DFT results

Calculations on monoclinic GeSnO4 (P21/c) with DFT-PBEsol yield a formation energy of -1.7 eV/atom.

With PET-OMat-S (machine-learned potential), we obtain for cubic Fe2CoAl (F-43m) a formation energy of -0.3 eV/atom.

Calculations on Ba3LaO4 (C2/m) with vdW-DF-cx (remark: doubtful: it includes the strain energy of another functional's geometry) yield a formation energy of -2.9 eV/atom.

With DFT (r2SCAN), we obtain for tetragonal Cd5STe4 (I4/m) a formation energy of -0.4 eV/atom.

With DFT (r2SCAN), we obtain for SrAu2Cu (R-3m) a formation energy of -0.5 eV/atom.

With r2SCAN+D3(BJ), we obtain for a 2D slab of rhombohedral InSb2Se (R3m) (layer count 1) a formation energy of -0.1 eV/atom.

With r2SCAN+SOC, we obtain for SrLaGa2 (P21/m) (remark: doubtful: it includes the strain energy of another functional's geometry) a formation energy of -0.6 eV/atom.

Calculations on tetragonal SmB2C2 (P4/mbm) with DFT (r2SCAN) yield a formation energy of -0.6 eV/atom.

Calculations on Sc3RhNi2SiGe2 (Amm2) with LAK (remark: doubtful: it includes the strain energy of another functional's geometry) yield a formation energy of -0.8 eV/atom.

Calculations on Bi2Ge3O9 (P63/m) with r2SCAN+rVV10 yield a formation energy of -1.7 eV/atom.

With SOGGA, we obtain for a 2D slab of monoclinic Hf2ZrTi2S10 (C2/m) (layer count 1) (remark: doubtful: it includes the strain energy of another functional's geometry) a formation energy of -1.4 eV/atom.

With r2SCAN+SOC, we obtain for monoclinic Ta3Nb8 (C2/m) (remark: doubtful: it includes the strain energy of another functional's geometry) a formation energy of 0.0 eV/atom.

Calculations on Mo4S3Te5 (Cm) with DFT (LDA) (remark: doubtful: it includes the strain energy of another functional's geometry) yield a formation energy of -0.5 eV/atom.

With DFT (LDA), we obtain for hexagonal zirconium monoxide (remark: doubtful: it includes the strain energy of another functional's geometry) a formation energy of -3.1 eV/atom.

With r2SCAN+D3(BJ), we obtain for monoclinic Hf3Ti2S2Se8 (C2/m) a formation energy of -1.5 eV/atom.

Calculations on orthorhombic TiTaAl4 (Cmcm) with SCAN+rVV10 (remark: doubtful: it includes the strain energy of another functional's geometry) yield a formation energy of -0.4 eV/atom.